Simulation summary

When a Ga atom (bonded to 4 O; 2.62 Å from the defect) at interstitial H (charge +1; as a hydroxyl; nearest metals Ga at 2.4 Å, Ga at 2.6 Å, In at 2.7 Å, In at 2.8 Å and Ga at 2.9 Å) in amorphous InGaZnO4 (cooled at 270 K/ps) is calculated with r2SCAN meta-GGA (remark: not checked against measurements; a learned potential made the glass; without the cell's charged background, about 0.2 eV higher per unit of positive charge; with the core hole its sign may differ), the initial-state Ga 1s binding-energy shift (relative to its element's mean in the defect-free film) is 0.19 eV and the initial-state Ga 1s binding-energy shift (relative to the same atom without the defect) is 0.18 eV.
We ran CCSD(T)//ωB97X-D3(BJ) on the gas-phase dissociative ionization e⁻ + EtCOMe → CH3CH2CO⁺ + CH3 + 2 e⁻ (parent molecule: 2-butanone) and found that its thermochemical threshold energy at 0 K is 10.31 eV.
We ran CCSD(T)//ωB97X-D3(BJ) on the reaction ReO2(OH)(g) + e⁻ → ReO(OH)(g) + O⁻(g) (remark: not checked against measurements; some of this molecule's thresholds have a large triples correction) and found that its thermochemical threshold energy at 0 K is 5.60 eV.
When the reaction Ru(chd)(CO)* → Ru(CO)* + chd* on Ru(0001) (chd: 1,3-cyclohexadiene) is calculated with harmonic transition-state theory on r²SCAN+rVV10//rev-vdW-DF2 (remark: the same calculation in rev-vdW-DF2 missed its lab check on barriers; close to its periodic image, so may depend on the cell's size; DFT didn't follow the whole path), the log10 of the forward rate constant in s⁻¹ (200 °C) is 3.9, the log10 of the forward rate constant in s⁻¹ (300 °C) is 5.5, the log10 of the forward rate constant in s⁻¹ (400 °C) is 6.6 and the log10 of the backward rate constant in s⁻¹ (300 °C, per site at unit coverages) is 6.4.
When a F_O-F_O pair in baddeleyite-type HfO2 (charge 0, on the O site with 3 Hf at 2.04 to 2.14 Å, atom: Hf with 5 O at 2.04 to 2.36 Å and 2 F at 2.20 to 2.58 Å, 1.9 Å from the defect) is calculated with PBEsol ΔSCF on r²SCAN geometries (remark: such values missed their lab check, which had only other elements; the frozen core may make Hf's shifts 10 to 20% too large), the core-level Hf 4f binding-energy shift (relative to the perfect crystal) is -0.17 eV.
We ran r²SCAN+rVV10//rev-vdW-DF2 on the reaction (Cp)* → cyclo[CCHCHCHCH]* + H* on Rh(111) precovered with 3.0 I per nm² (1.01 nm² surface supercell) (remark: the same calculation in rev-vdW-DF2 missed its lab check on clean surfaces' barriers; the slab's lower magnetic state isn't used) and found that its activation barrier from the adsorbed reactant is 1.21 eV, its reverse activation barrier from the separately adsorbed products is 0.55 eV and its energy of the transition state less that on the clean surface, both relative to the gas is 0.23 eV.
We ran B3LYP-D4/C-PCM on the breaking of the Si-N bond by H2PO4⁻(aq) in SiN_x modeled as the cluster SiF3-N(SiH3)2 (3 extra explicit H2O, [etchant] = 1 M, associative pathway) (remark: this method missed its lab check; another path, with a much lower barrier, may be taken instead; ωB97M-V's Si-N barriers are far below those from measured etch rates) and found that its Gibbs energy rise at 25 °C (between the two points that set ωB97M-V's barrier) is 34.6 kJ/mol.
We ran r²SCAN ΔSCF on F on O's site next to S on O's site in wurtzite ZnO (P63mc) (charge +1, atom: S with 4 Zn at 2.22 to 2.25 Å, part of the defect) (remark: such values missed their lab check, which had only other elements) and found that its core-level S 2p binding-energy shift (relative to S on O's site at charge 0) is 0.51 eV, its initial-state part of the S 2p shift (relative to S on O's site at charge 0) is 0.50 eV and its final-state (screening) part of the S 2p shift (relative to S on O's site at charge 0) is 0.01 eV.